| compound | symmetry | method | relative energy vs. the Pmmm polymorph [meV/atom] |
|---|---|---|---|
| CsPbI2Br perovskite | P4/mmm | MACE-MPA-0 (machine-learned potential) | -28.51 |